DFT results

compound  space group  functional  formation energy [eV per atom]
SrBrO2(ClO2)  Cm  DFT-r2SCAN  -0.8
MgAl2Se4  R-3m  DFT-r2SCAN  -1.1
LiMgGe  F-43m  DFT-PBEsol  -0.2
Na2Cd3O4  Cm  DFT-HSE06  -1.1